{"compound": "ReSi on an AlGaN2(0001) substrate", "method": "r2SCAN with HSE06 band edges", "remark": "this method failed its lab check", "Ec − EF at the interface [eV]": 0.99, "EF − Ev at the interface [eV]": 3.20}
{"compound": "M-fergusonite PrNbO4(010) on cubic Mg2Si(111)", "method": "r2SCAN+rVV10 with HSE06 band edges", "remark": "4f levels left out", "VBO (film relative to the substrate) [eV]": -4.74, "CBO (film relative to the substrate) [eV]": -0.04}